First-principles data

NpS [Fm-3m], +2.4% biaxial strain in the (001) plane by HSE06 (remark: doubtful) => computed band gap 0.00 eV
ScCsSe₂O₈ [P3̄m1] by LDA => computed band gap 3.64 eV